DFT results

Ga2Co3Ir2Fe3 (P4mm) by MACE-MPA-0 (machine-learned potential) => lowest optical phonon at the zone centre (negative if imaginary) 67.66 cm⁻¹
Pt2AgZn (P4/mmm) by PET-OMAD-S (machine-learned potential) => lowest optical phonon at the zone centre (negative if imaginary) 73.47 cm⁻¹
delafossite CuYO2 (R-3m) by GGA-PBEsol => lowest optical phonon at the zone centre (negative if imaginary) 123.1 cm⁻¹, mean electronic relative permittivity 5.027, long-wavelength refractive index (mean over directions) 2.242, birefringence (extraordinary less ordinary index) -0.138
TiPtS2Se2 (P-3m1) by GFN1-xTB (tight binding) (remark: doubtful: it relaxed to a cell whose proportions differ from the given one's by over 8%) => lowest optical phonon at the zone centre (negative if imaginary) -28.94 cm⁻¹
Zr2Ta3N5 (I4/mmm) by PET-OMat-S (machine-learned potential) => lowest optical phonon at the zone centre (negative if imaginary) -153.2 cm⁻¹
Ga2CaP2 (P6_3/mmc), under biaxial strain of +1.6% in the (0001) plane by GGA-PBE => lowest optical phonon at the zone centre (negative if imaginary) 56.27 cm⁻¹
GaIn3NAs3 (Pm) by PET-OMAD-S (machine-learned potential) => lowest optical phonon at the zone centre (negative if imaginary) 37.66 cm⁻¹
Zr2N2O (P2_1/m), +3% (001) biaxial strain, out-of-plane dimension fixed by GGA-PBE => lowest optical phonon at the zone centre (negative if imaginary) -79.21 cm⁻¹
WTi3Ge3Si5 (P2) by PET-OMAD-S (machine-learned potential) => lowest optical phonon at the zone centre (negative if imaginary) 101.8 cm⁻¹
ordered InSe0.75S0.25 (P3m1) by LDA => lowest optical phonon at the zone centre (negative if imaginary) 19.68 cm⁻¹
Pb3S2Se (Immm), +1.5% uniaxial deformation along [100], cell otherwise fixed by optB88-vdW => lowest optical phonon at the zone centre (negative if imaginary) -38.54 cm⁻¹
Ti2AgLaO6 (P4/mmm) by GGA-PBE => lowest optical phonon at the zone centre (negative if imaginary) -69.86 cm⁻¹
Cu3N (Pm-3m), -3.6% uniaxial deformation along [001], cell otherwise fixed by AM05 => lowest optical phonon at the zone centre (negative if imaginary) 83.06 cm⁻¹
AgNi4Co3 (P2/m) by SevenNet-0 (machine-learned potential) => lowest optical phonon at the zone centre (negative if imaginary) 87.64 cm⁻¹
TiSr2GeO6 (Fm-3m) by rigid-ion Morse (force field) => lowest optical phonon at the zone centre (negative if imaginary) 149.2 cm⁻¹
anatase TiO2 (I41/amd), -3% biaxial strain in the (110) plane, other dimensions held by Buckingham (force field) => lowest optical phonon at the zone centre (negative if imaginary) 214.5 cm⁻¹
SnS, sheet by PET-OMat-S (machine-learned potential) => lowest optical phonon at the zone centre (negative if imaginary) 56.83 cm⁻¹
Sr2OCl2 (Cmmm) by SevenNet-0+D3(BJ) (machine-learned potential) => lowest optical phonon at the zone centre (negative if imaginary) -40.11 cm⁻¹
wurtzite InSb, +3% (11-20) biaxial strain, out-of-plane dimension fixed by LDA => lowest optical phonon at the zone centre (negative if imaginary) 34.39 cm⁻¹
Mg2PI (R3m) by vdW-DF-cx => lowest optical phonon at the zone centre (negative if imaginary) 42.68 cm⁻¹
WPt3Si4 (Pm) by PET-OMAD-S (machine-learned potential) => lowest optical phonon at the zone centre (negative if imaginary) 68.88 cm⁻¹
InGa2N3 (I-4m2) by GGA-PBEsol => lowest optical phonon at the zone centre (negative if imaginary) 121.4 cm⁻¹
ordered MgTe0.25Se0.75 (R3m) by MACE-MPA-0 (machine-learned potential) => lowest optical phonon at the zone centre (negative if imaginary) 34.84 cm⁻¹
W5Ta (Cmmm) by SevenNet-l3i5 (machine-learned potential) => lowest optical phonon at the zone centre (negative if imaginary) 86.93 cm⁻¹
LaInBi (I41md) by SevenNet-0 (machine-learned potential) (remark: doubtful: it relaxed to a cell whose proportions differ from the given one's by over 8%) => lowest optical phonon at the zone centre (negative if imaginary) -25.68 cm⁻¹
In4N2PSb (Cm) by PET-OMat-S (machine-learned potential) => lowest optical phonon at the zone centre (negative if imaginary) 35.25 cm⁻¹
TaZnO3 (Pm-3m) by GGA-PBE => lowest optical phonon at the zone centre (negative if imaginary) -122.1 cm⁻¹
CrMnGe2 (Fm-3m) by MACE-MPA-0 (machine-learned potential) => lowest optical phonon at the zone centre (negative if imaginary) 64.03 cm⁻¹
LiAgO (P4/mmm), P = 2.5 GPa by GGA-PBEsol => lowest optical phonon at the zone centre (negative if imaginary) 74.46 cm⁻¹
Pb2TiSnO6 (Amm2) by GGA-PBE => lowest optical phonon at the zone centre (negative if imaginary) 27.43 cm⁻¹, mean electronic relative permittivity 6.256
ThBi2 (P4/nmm), at 4 GPa by r²SCAN => lowest optical phonon at the zone centre (negative if imaginary) 43.56 cm⁻¹
willemite-II Si3N4 by GGA-PBEsol => lowest optical phonon at the zone centre (negative if imaginary) 273.0 cm⁻¹